Simulation summary

interfacial B in -3.0%-strained Si(110)/SiO2 (hop path Si⁰→Si³⁺→O, model A, entry #1: r(Si–Si) = 2.33 Å, θ(Si–O–Si) = 125°) was studied in r²SCAN (CP2K, on a learned potential's structure), where its energy after the jump minus energy before equals -0.379 eV and its migration barrier equals 1.31 eV.
C diffusion via CH2–Si⁴⁺–CH2 (CH2 on O sites) around site 29 in Si(110)/SiO2 interface model D (∠Si–O–Si = 158° and 144°) at a strain of +2.0% was studied in PET-MAD (a learned potential), where its energy after the jump minus energy before equals -0.110 eV and its migration barrier equals 3.12 eV.
O hopping along O-Si⁴⁺-O in amorphous SiO2, model G (around 60: Si-O-Si 130° and 148°) was studied in PET-MAD (a learned potential), where its energy after the jump minus energy before equals -1.05 eV and its migration barrier equals 1.22 eV.
Within r²SCAN (VASP, on a learned potential's structure), the O→O hop of Ga across Si⁴⁺ at the (001) Si/SiO2 interface (model A, site 30, θ(Si–O–Si) = 161°, 154°) is found to have an energy after the jump minus energy before of 0.286 eV and a migration barrier of 0.286 eV.
Within PET-MAD (a learned potential), the Li diffusion hop along the P_O–Si⁴⁺–O path in a-SiO2 (model E, around site 31, ∠Si–O–Si = 120° and 120°) is found to have an energy after the jump minus energy before of 0.228 eV and a migration barrier of 0.306 eV.
S migration in the +1 charge state along the Si⁰-Si²⁺-O path at the Si(001)/SiO2 interface under +1.0% strain (model B, entry 30, Si-Si bond length 2.37 Å, Si-O-Si bond angle 143°) was studied in PET-MAD (a learned potential), where its energy after the jump minus energy before equals 2.28 eV and its migration barrier equals 3.15 eV.
Within hybrid DFT (HSE06), N migration along the Si⁰-Si²⁺-O path at the Si(001)/SiO2 interface under -4.5% strain (model B, entry 35, Si-Si bond length 2.42 Å, Si-O-Si bond angle 145°) is found to have an energy after the jump minus energy before of 4.59 eV and a migration barrier of 5.44 eV.
Zn hopping along Si⁰-Si³⁺-O at a Si(111)/SiO2 interface, model E (entry 33: Si-Si 2.43 Å, Si-O-Si 131°) was studied in PET-MAD (a learned potential), where its energy after the jump minus energy before equals 1.83 eV and its migration barrier equals 2.53 eV.
Ge hopping along Si²⁺-O-Si²⁺ at a rough Si(001)/SiO2 interface (across 13: Si-O-Si 141°) was studied in PET-MAD (a learned potential), where its energy after the jump minus energy before equals -0.0487 eV and its migration barrier equals 0.201 eV.
Al hopping along Si⁰-Si²⁺-O at a rough Si(001)/SiO2 interface (entry 8: Si-Si 2.30 Å, Si-O-Si 132°) with charge +2 was studied in hybrid DFT (HSE06), where its energy after the jump minus energy before equals -0.694 eV and its migration barrier equals 0.749 eV.
the O–Si⁴⁺–O migration pathway for C around site 79 of amorphous SiO2 sample A (Si–O–Si angles of 137° and 138°) was studied in HSE06 (VASP, on a learned potential's structure), where its energy after the jump minus energy before equals -0.319 eV and its migration barrier equals 2.04 eV.
Within PET-MAD (a learned potential), B hopping along Ge(for Si²⁺)-N(for O)-Si²⁺ at a Si(001)/SiO2 interface, model A (across 14: Si-O-Si 142°) at +5.0% strain is found to have an energy after the jump minus energy before of 0.555 eV and a migration barrier of 2.00 eV.
P migration along O-Si⁴⁺-O at the Si(001)/SiO2 interface (model B, around site 10, Si-O-Si angles 137° and 121°) was studied in PET-MAD (a learned potential), where its energy after the jump minus energy before equals 0.748 eV and its migration barrier equals 2.07 eV.
the elementary diffusion step of thallium along O–Si(IV)–O at the SiO2/Si(001) interface with +3.0% applied strain (model A, around site 30, Si–O–Si bridge angles 161° and 154°) was studied in PET-MAD (a learned potential), where its energy after the jump minus energy before equals 6.65 eV and its migration barrier equals 6.65 eV.
one Be atom migrating along the O-Ge-O linkage (germanium in place of Si⁴⁺) around site 8 at the interface of SiO2 with (110)-oriented silicon (model B, Si-O-Si angles 129° and 139°) was studied in PET-MAD (a learned potential), where its energy after the jump minus energy before equals 0.189 eV and its migration barrier equals 1.23 eV.
Within PET-MAD (a learned potential), B hopping along Si⁰-Si³⁺-NH(for O) at a Si(110)/SiO2 interface, model E (entry 1: Si-Si 2.34 Å, Si-O-Si 115°) at -3.0% strain with charge +1 is found to have an energy after the jump minus energy before of -0.545 eV and a migration barrier of 0.853 eV.
Within PET-MAD (a learned potential), P migration along the O–Ge–O path (Ge substituting for Si⁴⁺) at the Si(001)/SiO2 interface (model A, around site 30, Si–O–Si angles of 161° and 154°) is found to have an energy after the jump minus energy before of -0.582 eV and a migration barrier of 0.81 eV.
Within PET-MAD (a learned potential), a-SiO2 model B, O migration path CH2-Ge-SiH2 (two O replaced by CH2 and SiH2, Si(4+) replaced by Ge, around #1, Si-O-Si 117 and 130 deg, strain -2.1%) is found to have an energy after the jump minus energy before of -2.02 eV and a migration barrier of 1.63 eV.
Within PET-MAD (a learned potential), one sulfur atom moving along the Ge-Si¹⁺-O linkage (Si⁰ replaced by Ge) at the interface between Si(110) and SiO2 (model C, entry 45, 2.39 Å Si-Si bond, 141° Si-O-Si angle) is found to have an energy after the jump minus energy before of 1.32 eV and a migration barrier of 1.62 eV.
Si hopping along Si³⁺-NH(for O)-Si⁴⁺ at a Si(110)/SiO2 interface, model D (across 3: Si-O-Si 125°) at +2.0% strain was studied in HSE06 (CP2K, on relaxed structures, test path: True), where its energy after the jump minus energy before equals 0.598 eV and its migration barrier equals 1.76 eV.
Within r²SCAN (CP2K, on a learned potential's structure), Se migration along the Si⁰-Si²⁺-O path at the Si(001)/SiO2 interface under -1.5% strain (model B, entry 21, Si-Si bond length 2.35 Å, Si-O-Si bond angle 142°) is found to have an energy after the jump minus energy before of 2.56 eV and a migration barrier of 3.56 eV.
Within r²SCAN (VASP, on a learned potential's structure), P migration along O-Si⁴⁺-CH2 (CH2 substituting for O) at the Si(111)/SiO2 interface (model A, site 37, Si-O-Si angles 159° and 132°) is found to have an energy after the jump minus energy before of 0.212 eV and a migration barrier of 3.40 eV.
the Pb diffusion hop via O-C-O, with C occupying the Si⁴⁺ site, at a +4.0%-strained SiO2/Si(110) interface (model A, around site 12, ∠Si-O-Si = 131° and 129°) was studied in PET-MAD (a learned potential), where its energy after the jump minus energy before equals 0.161 eV and its migration barrier equals 2.84 eV.
the Si(III)-Ge-Si(IV) migration pathway for silicon at the SiO2/Si(001) interface (Ge substituted for O, model A, across 1, Si-O-Si = 118°) was studied in PET-MAD (a learned potential), where its energy after the jump minus energy before equals -0.619 eV and its migration barrier equals 0.269 eV.